{"formula": "BaYNO", "sg": "Pca21", "case": "(100) surface, 10.7 Å film", "xc": "HSE06", "mean nearest-neighbour (NN) spacing [Å]": 2.274, "separation of the film's two opposite outermost atomic planes [Å]": 8.430, "closest atom–atom distance [Å]": 2.110}
{"formula": "eta-trimanganese dinitride", "case": "vanadium replacing Mn (5-fold site), with 16.7% vanadium", "xc": "r2SCAN", "remark": "not the ground state; doubtful", "lattice constant a [Å]": 2.921, "length of lattice vector c [Å]": 12.16, "⟨d⟩ from the doped site to its 5 NNs [Å]": 2.057, "ΔV/V (per-atom volumes) [%]": 0.172}
{"formula": "monoclinic W₄Mo₂C₃ (tungsten molybdenum carbide)", "sg": "Cm, #8", "case": "(010) surface plane, 4.5 Å thick film", "xc": "r2SCAN", "electronic density of states near the Fermi level (within about 0.2 eV) [states/eV per atom]": 0.771}
{"formula": "monoclinic SrAuBiSe₃ (strontium gold bismuth selenide)", "sg": "P2₁/m, #11", "xc": "r2SCAN", "formation energy from the elements [eV atom⁻¹]": -0.92}
{"formula": "BaIrSbO6", "sg": "P312", "xc": "PBEsol", "formation energy from the elements [eV atom⁻¹]": -1.60}
{"formula": "Sc4Rh2AuCu", "sg": "R-3m", "case": "(10-10) surface, 5.3 Å film", "xc": "r2SCAN", "E_surf [J/m²]": 1.53}
{"formula": "rhombohedral ordered Zr₀.₂₅Ti₀.₇₅Se₂", "sg": "R3̄m, #166", "case": "two-dimensional structure, 1-layer slab", "xc": "LDA", "remark": "doubtful", "WF [eV]": 5.57}
{"formula": "orthorhombic ordered PbS₀.₂₅Se₀.₇₅", "sg": "Pmm2, #25", "xc": "HISS+SOC", "calculated max. energy gap near EF [eV]": 0.215, "calculated HOMO-LUMO energy gap ΔEHL [eV]": 0.215}